Simulation summary

With SevenNet-l3i5 (machine-learned potential), we obtain for tetragonal Al8Fe4La in I4/mmm (-2.25% biaxial strain in the (001) plane) a mean atomic volume of 14.7 Å3/atom.
Calculations on tetragonal Co2GdGe2 in I4/mmm with PET-OMat-S (machine-learned potential) (remark: not the ground state) yield a mean atomic volume of 16.2 Å3/atom.
With PET-OMat-S (machine-learned potential), we obtain for K4AuCuAsP in Cm (at 2 GPa) a mean atomic volume of 26.4 Å3/atom.
With GFN1-xTB (tight binding), we obtain for cubic Ti7Te in Fm-3m (at 12 GPa) a mean atomic volume of 17.0 Å3/atom.
With HSE06, we obtain for monoclinic Sn6S5 in C2/m a near-Fermi-level density of states (DOS, window half-width ≈ 0.4 eV) of 0.219 states/eV per atom.
With PBEsol+D3(BJ), we obtain for orthorhombic La3MgN in Pmmm (-3% biaxial strain in the (010) plane) a near-Fermi-level density of states (DOS, window half-width ≈ 0.2 eV) of 1.049 states/eV per atom.
With HSE06, we obtain for Ba3FeSn2O9 in P-3m1 (at 5 GPa) a magnetization M of 0.27 Bohr magnetons per atom.
Calculations on tetragonal BiSbTe in P4/nmm with LDA yield a computed E_gap of 0.00 eV.
With PET-MAD-S 1.6 (machine-learned potential), we obtain for cubic WScF6 in Fm-3m a lowest ω_opt(Γ) (< 0 if imaginary) of 91.06 cm⁻¹.
Calculations on cubic Au3Cr in Pm-3m (-2% biaxial strain in the (001) plane) with r2SCAN yield a mean atomic volume of 16.9 Å3/atom.
Calculations on monoclinic magnesium orthostannate in C2/m with PBEsol yield a computed E_gap of 2.46 eV.
With r2SCAN, we obtain for orthorhombic Al7Ti2Pt5 in Cmmm (on the lattice of Pt5Cu2Al7) a near-Fermi-level density of states (DOS, window half-width ≈ 0.4 eV) of 0.520 states/eV per atom.